the gas-phase dissociation InClI2 → InClI + I | B2GP-PLYP-D3(BJ)//ωB97X-D3(BJ) (remark: not checked against measurements) | bond dissociation energy at 0 K 2.59 eV
vapor-phase elimination of atomic F from TeOF4 to give TeOF3 | B2GP-PLYP-D3(BJ)//ωB97X-D3(BJ) (remark: not checked against measurements) | bond dissociation energy at 0 K 3.16 eV
gas-phase dissociation Ir(NMe2)2 → Ir(NMe2) + NMe2 | ωB97M-V//ωB97X-D3(BJ) (remark: not checked against measurements) | bond dissociation energy at 0 K 3.29 eV
the gas-phase dissociation GeH2(tBu) → GeH2 + tBu | PBE0-D3(BJ)//ωB97X-D3(BJ) (remark: not checked against measurements) | bond dissociation energy at 0 K 1.79 eV
gas-phase dissociation CoCp(CO)(PH3) → CoCp(CO) + PH3 | PBE0-D3(BJ)//ωB97X-D3(BJ) (remark: not checked against measurements; the double hybrid and the other functionals disagree) | bond dissociation energy at 0 K 0.82 eV
vapor-phase elimination of atomic H from InH2 to give InH | ωB97M-V//ωB97X-D3(BJ) (remark: not checked against measurements) | bond dissociation energy at 0 K 1.45 eV
gas-phase dissociation Mg(OH)(OtBu) → Mg(OH) + OtBu | ωB97M-V//ωB97X-D3(BJ) (remark: not checked against measurements) | bond dissociation energy at 0 K 4.17 eV
vapor-phase elimination of atomic H from BH2(NH3) to give BH(NH3) | r2SCAN-D4//ωB97X-D3(BJ) (remark: not checked against measurements; a ground state's spin is unsure) | bond dissociation energy at 0 K 4.19 eV
gas-phase dissociation SiH3(SMe) → SiH3 + SMe | B2GP-PLYP-D3(BJ)//ωB97X-D3(BJ) (remark: not checked against measurements) | bond dissociation energy at 0 K 3.52 eV
the gas-phase dissociation Pt(PF3)2 → Pt(PF3) + PF3 | ωB97M-V//ωB97X-D3(BJ) (remark: not checked against measurements) | bond dissociation energy at 0 K 1.81 eV
gas-phase dissociation WO(OMe)2 → WO(OMe) + OCH3 | PBE0-D3(BJ)//ωB97X-D3(BJ) (remark: not checked against measurements) | bond dissociation energy at 0 K 4.62 eV
gas-phase dissociation SnCl3(OPh) → SnCl2(OPh) + Cl | B2GP-PLYP-D3(BJ)//ωB97X-D3(BJ) (remark: not checked against measurements; spin-contaminated) | bond dissociation energy at 0 K 3.38 eV